DFT results

InGaZnO4 (amorphous), In atom (neighbours O at 2.03, 2.10, 2.15, 2.40 and 2.53 Å; H at 1.92 Å; nearest metal Zn at 3.00 Å; 1.92 Å from the defect) at interstitial H (charge -1; as H on metal; nearest metals In at 1.9 Å, In at 2.0 Å, Zn at 3.3 Å, Zn at 3.3 Å and Ga at 3.3 Å) by r2SCAN ΔSCF (remark: not checked against measurements; a learned potential made the glass; usually not the lowest form at this charge; without the cell's charged background, about 0.2 eV higher per unit of positive charge) → In 3d binding energy relative to the average for indium in the defect-free film -0.33 eV